First-principles data

crystal; space group; system; theory; remark; result; experiment
Rh; -; -; DFT (PBE); -; bulk modulus 260 GPa; bulk modulus 270.4 GPa (measurement temperature between 1 and 300 K)
ordered InSe0.5S0.5; P-6m2, hexagonal; -; PBE+D3(BJ); -; effective mass of electrons 0.10 m_0; -
HfSiO4; Cmmm, orthorhombic; -; DFT (PBE); -; theoretical electronic band gap 1.94 eV; HfSiO4 (amorphous): band gap 6.0 eV
Sn4Ge9Si3; Cm; -; GFN1-xTB (tight binding); -; cell volume per atom 25.5 Å³ per atom; -
AgRu3; Pm-3m, cubic; -; DFT (PBEsol); -; "electronic density of states near the Fermi level (within about 0.2 eV) 1.462 states/eV per atom; Fermi velocity averaged over the Fermi surface 3.450 10⁵ m/s; spin polarization P close to the Fermi level 17.36 %; Hill-averaged shear modulus GH 120.5 GPa; Young's modulus E in the Hill approximation 313.8 GPa; elastic stiffness constant C11 387.6 GPa"; -
cristobalite-type BAsO4; I-4; -; DFT (PBE); -; theoretical electronic band gap 4.27 eV; -
GaN; -; at 9 GPa; PBE0@PBE; -; theoretical electronic band gap 3.97 eV; GaN (hexagonal, P63mc) at ambient pressure: band gap 3.45 eV
PdNiGeSi; Pm; +3% biaxial strain in the (001) plane; SevenNet-0 (machine-learned potential); doubtful: it relaxed to a cell whose proportions differ from the given one's by over 8%; "E_strain 9.120 meV atom⁻¹; average in-plane stress (tensile positive) 3.245 GPa"; -
TaVO5; P2/m, monoclinic; at 10 GPa; DFT (PBEsol); -; reciprocal of the direction-averaged inverse hole effective mass 2.030 m_0; -
TiTaNbN3; C2/c, monoclinic; -; DFT (r2SCAN); -; "electronic density of states near the Fermi level (within about 0.4 eV) 0.347 states/eV per atom; E − E(Imm2 ordering) -13.19 meV atom⁻¹"; -
InCu3O2; R-3m; at 5 GPa; PET-OMAD-S (machine-learned potential); -; cell volume per atom 14.2 Å³ per atom; -
Mg2HfGeO6; R3, rhombohedral; -; DFT (PBE); -; effective mass of electrons 0.45 m_0; -